Computed values

* Ru5Al4Sn in P4/mmm: r2SCAN meta-GGA imaginary part of the dielectric constant due to interband transitions at 0.5 eV 26, imaginary part of the dielectric constant due to interband transitions at 0.75 eV 4.9, imaginary part of the dielectric constant due to interband transitions at 1 eV 2.6, imaginary part of the dielectric constant due to interband transitions at 1.25 eV 2.0, imaginary part of the dielectric constant due to interband transitions at 1.5 eV 2.1, imaginary part of the dielectric constant due to interband transitions at 2 eV 5.4
* tetragonal Ca2ZrIr4Ga3 in P-4m2, #115: r2SCAN meta-GGA number of electrons in occupied 4p states per Ga atom 2.4, Ga 4p-band center vs. EF (occupied states) -3.14 eV
* orthorhombic BaLaAg10 in Pmmm, #47: r2SCAN meta-GGA volume-normalized absorption cross section of a small nanosphere in water (400–700 nm) 43 μm²/μm³, volume-normalized absorption cross section of a small nanosphere in water (700–1350 nm) 4.8 μm²/μm³
* rhombohedral LaNiRh4Sn2 in R-3m, #166, 119Sn Mössbauer effect: r2SCAN meta-GGA Sn Mössbauer isomer shift with respect to CaSnO3 or SnO2 1.48 mm/s, nuclear quadrupole splitting of Sn -0.78 mm/s, Vzz at the Sn nucleus 9.45 ×10²¹ V/m², Sn-site field-gradient asymmetry parameter 0.00